Calculated properties

Within r2SCAN, an H atom (neighbours In at 1.76 Å (which has 4 O), Zn at 1.93 Å (3 O); nearest O at 2.67 and 2.92 Å) at an O vacancy holding one H (charge 0; as H on metal; the missing O was bonded to 1 In, 1 Ga and 1 Zn; nearest metals In at 2.1 Å, Zn at 2.1 Å, Ga at 3.0 Å, Ga at 3.5 Å and Zn at 3.7 Å) in a-InGaZnO4 at a low density of 4.75 g/cm³ (remark: a learned potential made the glass; this form is never the stable one in HSE06) is found to have a net s spin on the atom (in its PAW sphere) of 0.001 electrons.